DFT results

Calculations on polar orthorhombic (Pca21) Hf0.5Zr0.5O2 with Ca on 3.12% of the cation sites and compensating vacancies on 1.56% of the O sites ((111) film at -1% biaxial strain, one quasi-random Zr16Hf15CaO63 cell) with DFT (LDA) (remark: not checked against measurements) yield a tr(ε^S)/3 (static, relative) of 22.5, an out-of-plane static dielectric constant at fixed strain of 23.4, a mean electronic dielectric constant of 5.27, an εaa(0) at fixed strain, a being the long axis of 19.5, a b-axis static k value at fixed strain of 23.8 and a κ along the polar axis c (static, fixed strain) of 24.1. Calculations on lanthanum-doped ZrO2 in the polar Pca2_1 phase, La on 12.5% of cation sites with compensating V_O on 3.12% of O sites (stress-free, one quasi-random Zr28La4O62 cell) with DFT-r2SCAN (remark: the polar phase is strongly distorted) yield a tr(ε^S)/3 (static, relative) of 30.6, an εaa(0) at fixed strain, a being the long axis of 24.3, a b-axis static k value at fixed strain of 32.0 and a κ along the polar axis c (static, fixed strain) of 35.6. With DFT-PBEsol, we obtain for monoclinic (P21/c) HfO2 with uncompensated vacancies on 1.56% of the O sites (clamped to the polar phase's (001) plane at -2% biaxial strain, in its own lowest orientation, Hf32O63 cell) (remark: not checked against measurements) a tr(ε^S)/3 (static, relative) of 17.5, a static ε^S33 in the film frame, long axis along the normal and twofold axis in the plane of 14.9, a mean electronic dielectric constant of 5.17, a smallest principal value of εr^S (static) of 14.5, an intermediate principal static dielectric constant (strain-clamped) of 18.3 and a maximum principal static dielectric constant, strain-clamped of 19.6. Calculations on monoclinic (P21/c) Hf0.5Zr0.5O2 with Ga on 12.5% of the cation sites and Ta on 12.5% of the cation sites (stress-free, one quasi-random Hf12Zr12Ga4Ta4O64 cell) with DFT-PBEsol yield a tr(ε^S)/3 (static, relative) of 20.8, a smallest principal value of εr^S (static) of 17.5, an intermediate principal static dielectric constant (strain-clamped) of 21.5 and a maximum principal static dielectric constant, strain-clamped of 23.3. With DFT-r2SCAN, we obtain for tetragonal (P42/nmc) Hf0.5Zr0.5O2 with Lu on 3.12% of the cation sites and Ta on 3.12% of the cation sites (stress-free, one quasi-random Hf15Zr15LuTaO64 cell) (remark: the same calculation in r2SCAN+rVV10 missed its lab check; functionals disagree widely) a tr(ε^S)/3 (static, relative) of 93.8, a smallest principal value of εr^S (static) of 18.1, an intermediate principal static dielectric constant (strain-clamped) of 109.1 and a maximum principal static dielectric constant, strain-clamped of 154.3. With DFT (LDA), we obtain for Mg-doped m-HfO2 (P21/c), 3.12 cat% Mg, with 1.56% compensating O vacancies (clamped to the polar phase's (001) plane at +3% biaxial strain, in its own lowest orientation, one quasi-random Hf31MgO63 cell) (remark: not checked against measurements) a tr(ε^S)/3 (static, relative) of 17.5, a static relative permittivity perpendicular to the film, strain fixed, long and twofold axes in-plane of 19.3, a mean electronic dielectric constant of 4.88, a smallest principal value of εr^S (static) of 14.9, an intermediate principal static dielectric constant (strain-clamped) of 18.2 and a maximum principal static dielectric constant, strain-clamped of 19.4. Calculations on tetragonal P42/nmc Hf0.5Zr0.5O2 with Ba substituting 3.12% of the cation sites and charge-compensating vacancies on 1.56% of the O sites (clamped to the polar phase's (111) plane at 0% biaxial strain, in its own lowest orientation, one quasi-random Zr16Hf15BaO63 cell) with DFT-r2SCAN (remark: the same calculation in r2SCAN+rVV10 missed its lab check; the tetragonal cell is distorted, and is tetragonal only on average) yield a tr(ε^S)/3 (static, relative) of 34.4, a zero-frequency out-of-plane permittivity, strain-clamped, with the fourfold axis roughly 55° from the film normal of 30.6, a smallest principal value of εr^S (static) of 28.2, an intermediate principal static dielectric constant (strain-clamped) of 30.4 and a maximum principal static dielectric constant, strain-clamped of 44.5. With r2SCAN+rVV10, we obtain for monoclinic (P21/c) ZrO2 with La on 6.25% of the cation sites and Ta on 6.25% of the cation sites (stress-free, one quasi-random Zr28La2Ta2O64 cell) a tr(ε^S)/3 (static, relative) of 21.3, a smallest principal value of εr^S (static) of 17.0, an intermediate principal static dielectric constant (strain-clamped) of 22.6 and a maximum principal static dielectric constant, strain-clamped of 24.2. With r2SCAN+rVV10, we obtain for ZrO2, tetragonal, S.G. P42/nmc, 6.25% of cation sites occupied by Ge (clamped to the polar phase's (111) plane at -1% biaxial strain, in its own lowest orientation, one quasi-random Zr30Ge2O64 cell) (remark: this method missed its lab check; functionals disagree widely) a tr(ε^S)/3 (static, relative) of 46.5, a zero-frequency out-of-plane permittivity, strain-clamped, with the fourfold axis roughly 55° from the film normal of 58.4, a smallest principal value of εr^S (static) of 18.8, an intermediate principal static dielectric constant (strain-clamped) of 42.1 and a maximum principal static dielectric constant, strain-clamped of 78.8. Calculations on Co-doped m-Hf0.5Zr0.5O2 (P21/c), 6.25 cat% Co, with 3.12% compensating O vacancies (stress-free, one quasi-random Hf15Zr15Co2O62 cell) with DFT-r2SCAN yield a tr(ε^S)/3 (static, relative) of 18.3, a smallest principal value of εr^S (static) of 15.5, an intermediate principal static dielectric constant (strain-clamped) of 19.3 and a maximum principal static dielectric constant, strain-clamped of 20.2. Calculations on perovskite CaHfO3 ((001) film at -1% biaxial strain, space group P21/m, pseudocubic axes a ≤ b, single domain at 0 K and fixed strain) with DFT (LDA) (remark: not checked against measurements) yield a mean static relative permittivity of 27.0, an out-of-plane static dielectric constant of 25.6, a static εr (E ∥ a) of 21.0, a static κ along the b axis of 34.5 and a total (ionic + electronic) dielectric constant in the c direction of 25.6. Calculations on a SrTiO3/SrZrO3 superlattice (perovskite structure, (111) orientation) (3 and 1 cation planes in turn, stress-free, space group P-1, pseudocubic axes a ≤ b ≤ c, single domain at 0 K and fixed strain) with DFT-PBEsol (remark: the same calculation in r2SCAN+rVV10 missed its lab check; omits the quantum motion that keeps real SrTiO3 non-polar) yield a mean static relative permittivity of 730, an out-of-plane static dielectric constant of 183, a static εr (E ∥ a) of 494, a static κ along the b axis of 1100 and a total (ionic + electronic) dielectric constant in the c direction of 610.